| Formula | System | Theory | Remark | Core-level Rh 3d5/2 binding energy (from the Fermi level, calibrated to one measured line) [eV] | Core-level Rh 3d5/2 binding-energy shift (relative to the substrate's own line) [eV] |
|---|---|---|---|---|---|
| bare Rh(111) | surface Rh atom (bonded to 9 Rh, and to N of the adsorbate; 0.1 Å above the adsorbate-free surface's top heavy atom) beside intact adsorbed pyrrole, coverage 1.01 per nm² | PBEsol ΔSCF on r²SCAN+rVV10 geometries | its lab check passed, but had no case like this | 307.09 | -0.12 |